Calculated properties

trigonal NaLiRhCl6 (P-31c) by r²SCAN → site moments (Rh) 0.48 μB, site moments (Cl) 0.06 μB